Task: estimate the HSE06 result for Ge1 Sb2 Sc2 Te7 in P-3m1, no. 164.
Answer: calculated E_g (direct) 0.788 eV

Q: What does PET-MAD-S 1.6 (machine-learned potential) give for ordered Mg0.375Hg0.125Zn0.5Te in P3m1, no. 156?
A: The c44 is 11.12 GPa, the Poisson's ratio from the Hill-averaged bulk and shear moduli is 0.332, the isotropic aggregate V_P is 3.425 km/s, the polycrystalline transverse sound velocity is 1.718 km/s and the Debye temperature from elastic constants is 182.1 K.

Q: What does LDA give for Zr3Sb in Pm-3m (on the lattice of Ti3Sb)?
A: The N(E) within ~0.2 eV of E_F is 1.198 states/eV per atom and the average band velocity magnitude at E_F is 3.908 10⁵ m/s.

Q: What does HSE06 give for Ag2 Pd1 Y3 in P4/mmm, no. 123 (remark: without LO-TO splitting)?
A: The highest Γ-point phonon frequency is 156 cm-1.

Task: estimate the AM05 result for Cl7 Rb1 Sc2 in Cmmm, no. 65 (under biaxial strain of +3% in the (001) plane).
Answer: calculated bandgap 2.42 eV

Task: estimate the DD-RSH-CAM result for Cd1 Li1 Rb1 Se2 in I-4m2, no. 119.
Answer: calculated bandgap 3.16 eV

Task: estimate the PBEsol result for ordered BeSnP1.5As0.5 in C2, no. 5 (+2.4% biaxial (001) strain at constant perpendicular cell length) (remark: without LO-TO splitting).
Answer: highest Γ-point phonon frequency 533 cm-1

Task: estimate the HSE06 result for Cu2 Ga1 Ti1 in Fm-3m, no. 225.
Answer: N(E) within ~0.2 eV of E_F 0.321 states/eV per atom and average band velocity magnitude at E_F 6.642 10⁵ m/s